Calculated properties

Within rev-vdW-DF2, the band of the symmetric Si-Cl stretch of Cl bonded to Si (mixed with the motion of the slab's own bonds; skeletal bend at Si bonded to three Cl and O; one mode per cell) at the reacting site after the step O-H* + SiCl4 → O-SiCl3* + HCl on amorphous SiO2 with a surface OH density of 4.1 nm⁻² (A_cell = 1.5 nm²) (remark: one small patch, and a learned potential made the glass; the product may have lower forms) is found to have a mean bond distance of the stretching bonds of 2.044 Å.

Within PBEsol, the band of the symmetric Si-H stretch of SiH2 bonded to two Ge (one mode per cell) at the reacting site after the step SiH2(g) → SiH2* (at neighbouring atoms of two dimers in one row (bare Ge and bare Ge)) on clean Si(001)-2×1 (2.4 nm² cell) (remark: the product may have lower forms) is found to have a mean bond distance of the stretching bonds of 1.507 Å.